When FeSi-type RuSi in P213 (+1% uniaxial strain along [110]) is calculated with HSE06 hybrid DFT, the minimum optical phonon frequency ω_min at the Γ point (imaginary modes negative) is 176.8 cm-1. We ran TPSS on BaSrCl2Br2 in P4mm (remark: doubtful: it includes the strain energy of another functional's geometry) and found that its mixing energy relative to SrClBr and BaClBr in the P4/nmm structure is 6.053 meV atom⁻¹. We ran HSE06 hybrid DFT on Al₅NP₃As in Imm2 (remark: doubtful) and found that its harmonic average of the effective mass of holes over crystal directions is 0.367 mₑ. We ran HSE06 hybrid DFT on Zr₃Cu₃SiGe₂ in P-62m and found that its ΔHf is -0.61 eV per atom. When θ-TaN in P-6m2 (+1.5% (10-10) biaxial strain) is calculated with optB88-vdW (remark: without LO-TO splitting), the top zone-centre optical mode is 503 cm-1. When Se in P21 is calculated with AFQMC, the cohesive energy Ec is 2.513 eV per atom. Experimentally, Se (P3121) has a cohesive energy of 223.4 kJ/mol (atomization enthalpy at 298 K). When Mg2BrI3 in Pm (+3% uniaxial strain along [010], other dimensions held) is calculated with HSE06+D3, the calculated VBM–CBM gap is 4.49 eV. When LiMg in P-6m2 is calculated with vdW-DF, the V/N is 21.5 Å^3/atom. We ran AM05+SOC on NbW₃ in Immm and found that its DOS within ~0.2 eV of EF is 0.373 states/eV per atom and its average Fermi velocity is 7.570 10⁵ m/s. When monoclinic ZrO₂ (uniaxial [010] strain of -3.6%) is calculated with r2SCAN meta-GGA, the energy relative to the unstrained structure is 10.42 meV atom⁻¹ and the uniaxial stress σ (positive in tension) is -7.938 GPa. We ran HSE06 hybrid DFT on Cd₃S₂Se in Immm (P = 1.5 GPa) and found that its calculated VBM–CBM gap is 0.70 eV. When CaNb2O6 in C2/m is calculated with PET-MAD-S 1.6 (machine-learned potential), the bulk modulus is 97 GPa.